Calculated properties

According to DFT-PBEsol, MgCd2Te3 in P3m1 (uniaxial strain ∥ [11-20]: +2.4%) has an effective mass of electrons of 0.09 m₀.

At the WC level, TaVC2 in P3m1 (in the unit cell of TaSiC2) shows an average DOS within approximately ±0.2 eV of the Fermi level of 0.799 states/eV per atom and a Fermi-surface average of vF of 3.133 10⁵ m/s.

At the LDA (VWN) level, TiSSe in R3m (in the unit cell of MoSSe) shows a calculated bandgap energy of 0.00 eV.

At the GFN1-xTB (tight binding) level, B4P2AsSb in Pmm2 (-1% uniaxial strain along [001]) (remark: without LO-TO splitting) shows an ω_max(Γ) of 749 cm-1.